## trigonal Cs3As2Cl9 (space group P-3m1), substitutional Rb on the Cs site (RbCs) (site 2 of 2), substituted fraction x = 1/6
DFT-HSE06 results
calculated largest eigenvalue gap in the neighborhood of the Fermi level: 3.412 eV
calculated highest occupied to lowest unoccupied eigenvalue gap: 3.412 eV

## cubic Sc4CdZnO8 (space group F-43m), neutral vacant Sc site (VSc), 28-atom host supercell
TM results
net spin magnetization integrated over the cell: 3 Bohr magnetons
maximum site-projected spin moment: 0.449 Bohr magnetons

## hR24-tungsten triboride, substitutional P on the B site (PB), substituted fraction x = 1/24
DFT (LDA) results
average DOS within approximately ±0.4 eV of the Fermi level: 0.173 states/eV per atom

## cubic LaTa4O12 (space group Im-3m), neutral H in an interstitial position (H_i), vs. pure elements, 34 atoms/cell
DFT-PBEsol results
ΔEf: 2.36 eV

## tetragonal TlHBr2 (space group I4/mcm), (100) face, 3.7 Å thick layer
DFT-r2SCAN results
E_surf: 0.17 J/m²

## tetragonal FeCo4Al3 (space group P4/mmm)
DFT-r2SCAN results
remark: without LO-TO splitting
top zone-centre optical mode: 413 cm^-1

## tetragonal Li2RaGeSe4 (space group I-42m)
DFT-PBEsol results
electron band mass: 0.39 m0

## rhombohedral Sc4C2F (space group R-3m)
SevenNet-l3i5 (machine-learned potential) results
C44: 27.72 GPa
Poisson's ratio (Hill): 0.288
longitudinal wave speed cL in a polycrystal: 6.880 km s⁻¹
transverse elastic wave velocity in the polycrystal: 3.751 km s⁻¹
Debye temperature from elastic wave velocities: 500.1 K

## tetragonal PtPdSi (space group P4/nmm), neutral Pd on the Si site (PdSi), 24-atom host supercell
DFT-r2SCAN results
average outward movement of the atoms coordinating the defect site: 0.145 angstrom
largest atomic shift in the host crystal: 0.371 angstrom

## TaSn2 (space group I4/mcm), Ga substituting for Sn, 1 in 16
DFT-PBEsol results
average DOS within approximately ±0.4 eV of the Fermi level: 0.532 states/eV per atom

## triclinic Sc6P3As2Sb (space group P-1), substitutional Mg on the Sc site (MgSc) (next to 2 As, 3 P and 1 Sb), substituted fraction x = 1/18
DFT-HSE06 results
substitution energy E_sub: 2.53 eV

## CaTi2Ir3 (space group P4/mmm)
PET-MAD-S 1.6 (machine-learned potential) results
C44: 58.63 GPa
Poisson's ratio (Hill): 0.301
longitudinal wave speed cL in a polycrystal: 4.474 km s⁻¹
transverse elastic wave velocity in the polycrystal: 2.386 km s⁻¹
Debye temperature from elastic wave velocities: 310.4 K

## cubic MnRuNiGa (space group F-43m), (110) face, 6.2 Å thick layer
DFT-PBEsol results
average DOS within approximately ±0.2 eV of the Fermi level: 1.003 states/eV per atom
spin polarization around the Fermi energy: 21.19 %
maximum site-projected spin moment: 3.438 Bohr magnetons

## Ga4As3Bi (space group C2), S substituting for As (site 1 of 2), 1 in 18
r²SCAN+SOC results
remark: doubtful: it includes the strain energy of another functional's geometry
substitution energy E_sub: 0.31 eV

## monoclinic Co2Ni3Al2 (space group C2/m), (100) face, 7.5 Å thick layer
AM05 results
magnetization M: 0.47 Bohr magnetons per atom

## rhombohedral AuCoO2 (space group R-3m), (11-20) face, 10.0 Å thick layer
EV93 results
magnetization M: 0.27 Bohr magnetons per atom

## trigonal Pt3S2Se2Te2 (space group P3m1), substitutional As on the S site (AsS) (site 2 of 2), substituted fraction x = 1/8
rVV10 results
average DOS within approximately ±0.4 eV of the Fermi level: 0.329 states/eV per atom

## orthorhombic IrCo4Cu3Al8 (space group Pmm2)
DFT-PBEsol results
average DOS within approximately ±0.4 eV of the Fermi level: 0.397 states/eV per atom
spin polarization around the Fermi energy: 4.18 %
maximum site-projected spin moment: 0.280 Bohr magnetons

## trigonal Ir2RhCo3 (space group P3m1)
DFT-PBEsol results
transverse elastic wave velocity in the polycrystal: 3.269 km s⁻¹
Debye temperature from elastic wave velocities: 467.2 K

## rhombohedral ZrFeNi3Pd (space group R3m)
EAM (force field) results
K0: 189 GPa

## rhombohedral CaSnN2 (space group R-3m), neutral vacant Sn site (VSn), 28-atom host supercell
r²SCAN+D3(BJ) results
net spin magnetization integrated over the cell: 4 Bohr magnetons
maximum site-projected spin moment: 0.432 Bohr magnetons

## tetragonal barium metastannate (space group I4/mcm), substitutional N on the O site (NO) (site 2 of 2), substituted fraction x = 1/18
DFT (LDA) results
net spin magnetization integrated over the cell: 1.009 Bohr magnetons
maximum site-projected spin moment: 0.661 Bohr magnetons

## hexagonal SrZn5 (space group P6/mmm), substitutional Ga on the Zn site (GaZn) (6-fold site), substituted fraction x = 1/30
DFT-r2SCAN results
a-axis length: 5.483 angstrom
c: 4.207 angstrom
average distance from the dopant site to its 6 nearest neighbors: 2.649 angstrom
volume change per atom: 0.301 %

## Sn2PtSe6 (space group P-31m), neutral Pt-on-Sn antisite, 27-atom cell, from the pure elements
SOGGA results
remark: doubtful: it includes the strain energy of another functional's geometry
ΔEf: 0.13 eV